First-principles data

Zr4BN2 in C2/m was studied in r2SCAN+rVV10, where its formation energy equals -1.38 eV atom⁻¹. Within DFT (r2SCAN), orthorhombic Al$_{2}$Sc$_{3}$B$_{2}$ in Cmmm is found to have a formation energy of -0.64 eV atom⁻¹. Within vdW-DF3-opt2, LaTe2 in P-3m1 is found to have a formation energy of -0.99 eV atom⁻¹. Within DFT (r2SCAN), monoclinic DyLiO$_{2}$ in P2$_{1}$/c is found to have a formation energy of -3.19 eV atom⁻¹. orthorhombic Tl$_{2}$Y$_{5}$Te$_{2}$ in Cmce was studied in r2SCAN+rVV10, where its formation energy equals -0.99 eV atom⁻¹. Within rev-vdW-DF2, triclinic ordered Sn$_{0.9375}$Si$_{0.0625}$H$_{4}$ in P1 is found to have a formation energy of 0.25 eV atom⁻¹. monoclinic InCdAgPo$_{3}$ in Cm was studied in r2SCAN+rVV10, where its formation energy equals -0.18 eV atom⁻¹. orthorhombic ordered HgSe$_{0.75}$S$_{0.25}$ in Pmn2$_{1}$ was studied in r2SCAN+rVV10, where its formation energy equals -0.22 eV atom⁻¹. tetragonal AlAg$_{2}$BSe$_{4}$ in I$\bar{4}$ was studied in hybrid DFT (HSE06), where its formation energy equals -0.45 eV atom⁻¹. monoclinic Zr$_{5}$O$_{2}$ in C2/c was studied in DFT (r2SCAN), where its formation energy equals -1.72 eV atom⁻¹. PrAlGe2 in P-3m1 was studied in DFT (r2SCAN), where its formation energy equals -0.57 eV atom⁻¹. tetragonal Al$_{5}$Cu$_{2}$Hf in I4/mmm was studied in DFT (r2SCAN), where its formation energy equals -0.32 eV atom⁻¹. Within DFT (r2SCAN), triclinic Al$_{6}$In$_{17}$SbO$_{36}$ in P1 is found to have a formation energy of -2.15 eV atom⁻¹. monoclinic GaNaP in C2/m was studied in r2SCAN+rVV10, where its formation energy equals -0.46 eV atom⁻¹. orthorhombic BiSnNa$_{2}$ in Pbcm was studied in r2SCAN+rVV10, where its formation energy equals -0.34 eV atom⁻¹. orthorhombic Pt$_{5}$Ge in Cmmm was studied in DFT (r2SCAN), where its formation energy equals -0.12 eV atom⁻¹. Mg2ZnSeS2 in Cmc21 was studied in hybrid DFT (HSE06), where its formation energy equals -1.32 eV atom⁻¹. monoclinic HgCu$_{2}$GeSe$_{2}$S$_{2}$ in C2 was studied in DFT (r2SCAN), where its formation energy equals -0.34 eV atom⁻¹. Within DFT (r2SCAN), cubic Ti$_{8}$CN$_{7}$ in Fm$\bar{3}$m (spin polarisation off) is found to have a formation energy of -1.84 eV atom⁻¹. CoHf24Ta24N24 in Fmm2 (no spin) was studied in DFT (r2SCAN), where its formation energy equals -1.15 eV atom⁻¹. Within DFT (r2SCAN), Mg36Ir17Au in P4/mmm is found to have a formation energy of -0.35 eV atom⁻¹. Within DFT (r2SCAN), ZnInGaO4 in C2/m is found to have a formation energy of -1.89 eV atom⁻¹. Within r2SCAN+U, monoclinic Ni$_{2}$K$_{2}$TeO$_{6}$ in C2/m is found to have a formation energy of -1.53 eV atom⁻¹. orthorhombic Al$_{2}$ZnPt$_{5}$ in Pbam was studied in DFT (r2SCAN), where its formation energy equals -0.83 eV atom⁻¹.